Simulation summary

SrCaHf2N4 (P4mm, #99), +1.6% (001) biaxial strain, out-of-plane dimension fixed by LC-ωPBE → computed band gap 7.68 eV